Simulation summary

[HSE06+SOC] aluminum nitride/Al₀.₉₃₇₅In₀.₀₆₂₅N heterostructure (substrate: Al₀.₅₆₂₅Ga₀.₄₃₇₅N(0001)) (remark: this method failed a lab check: barrier for holes): band offset VBM(first layer) − VBM(second layer) = -0.00643 eV
[a dielectric-dependent hybrid+SOC] strontium zirconate/BaSn0.25Hf0.75O3 heterostructure (substrate: BaSn0.25Hf0.75O3(001)): band offset VBM(first layer) − VBM(second layer) = -0.0965 eV, calculated E_g(first layer) = 5.87 eV, calculated E_g(second layer) = 5.99 eV